Calculated properties

Cr8N (space group P42/mnm) / SevenNet-l3i5 (machine-learned potential) (remark: without LO-TO splitting) / highest Γ-point phonon frequency: 851 cm^-1
Al3CuRu2 (space group Pmma) / PET-OMAD-S (machine-learned potential) (remark: without LO-TO splitting) / highest Γ-point phonon frequency: 365 cm^-1
VTi2C2 (space group C2/m) / PET-OMAD-S (machine-learned potential) (remark: without LO-TO splitting) / highest Γ-point phonon frequency: 705 cm^-1
Al3Ga2AsSb4 (space group Cm) / GGA-PBEsol (remark: without LO-TO splitting) / highest Γ-point phonon frequency: 339 cm^-1
Pt2HfS2Se4 (space group C2/m) / SevenNet-l3i5+D3(BJ) (machine-learned potential) (remark: without LO-TO splitting) / highest Γ-point phonon frequency: 312 cm^-1
TaAsO5 (space group P4/n) / SevenNet-l3i5+D3(BJ) (machine-learned potential) (remark: without LO-TO splitting) / highest Γ-point phonon frequency: 952 cm^-1
GaNiPt (space group C2/m) / MACE-MPA-0 (machine-learned potential) (remark: without LO-TO splitting) / highest Γ-point phonon frequency: 200 cm^-1
Pd5ZrSc4 (space group P4/mmm) / MACE-MPA-0 (machine-learned potential) (remark: without LO-TO splitting) / highest Γ-point phonon frequency: 206 cm^-1